Simulation summary

triclinic indium hafnium tungsten oxide (In4Hf2WO12) (P1, No. 1) by PET-MAD-S 1.6 (machine-learned potential) -> cell volume per atom 12.0 Å3/atom
tetragonal manganese cobalt germanide (MnCoGe) (I4mm, No. 107) by HISS (remark: doubtful: it relaxed to a cell whose proportions differ from the given one's by over 8%) -> cell volume per atom 14.2 Å3/atom
orthorhombic barium gallium selenide (BaGa2Se4) (Cccm, No. 66), (010) plane strained biaxially by +0.75% by DD-r2SCANH -> calculated direct gap E_g,dir 3.425 eV
tetragonal Ti2ZnGa intermetallic (P4/mmm, No. 123) by TM -> enthalpy of formation -0.42 eV per atom
Cd5Zn3S7Te (Cm) by HSE06 -> lattice parameter a 14.28 angstrom, b 8.175 angstrom, cell parameter along the c axis 6.671 angstrom, crystallographic density D_x 4.736 g cm⁻³, mean nearest-neighbour distance 2.438 angstrom, ∠(a, c) of the conventional cell 90.39 degrees
orthorhombic In6AsS4 (Cmcm, No. 63) by SevenNet-l3i5 (machine-learned potential) -> lowest q = 0 optical phonon frequency ν_opt (minus sign if imaginary) 21.48 cm⁻¹
cubic TaRhCoZn intermetallic (F-43m, No. 216), (110) plane strained biaxially by +2.4% by TM -> net spin moment 0.25 μB/atom
TaIr2 (P6422) by PET-MAD-S 1.6 (machine-learned potential) -> elastic modulus C11 324.1 GPa, elastic modulus C12 266.8 GPa, elastic modulus C13 174.8 GPa, elastic modulus C33 489.9 GPa, elastic modulus C44 -184.8 GPa
cubic Sc2RuAu intermetallic (Fm-3m, No. 225) by HSE06 -> average DOS within approximately ±0.2 eV of the Fermi level 0.468 states/eV per atom, ⟨v_F⟩ 7.126 10⁵ m/s
RePt3 (P63/mmc) by MS1 (remark: doubtful) -> average DOS within approximately ±0.2 eV of the Fermi level 0.857 states/eV per atom
tetragonal Sn4GeTe5 (I4, No. 79), (001) plane strained biaxially by +1% by GLLB-SC -> calculated direct gap E_g,dir 0.945 eV
monoclinic C2H6Hg (P21/c, No. 14), at 1 gigapascals by r2SCAN+rVV10 -> cell volume per atom 9.6 Å3/atom
monoclinic NaLiInSbS4 (P2/m, No. 10) by HSE06 -> electron effective mass m* 0.43 mₑ
TaNb2C (Cmmm) by r2SCAN -> calculated band gap E_g 0.00 eV
Heusler Co2MnGa (Fm-3m), -0.8% uniaxial strain along [110] by PBEsol+SOC -> average DOS within approximately ±0.2 eV of the Fermi level 0.555 states/eV per atom, maximum local spin moment 2.653 μB, largest single-atom μ_orb (magnitude) 0.017 μB; vs experiment: unstrained Co2MnGa (L21, Fm-3m): ordered moment = 3 μB (for Mn)
orthorhombic cadmium mercury selenide (Cd2HgSe3) (Imm2, No. 44) by M05-2X -> calculated band gap E_g 3.07 eV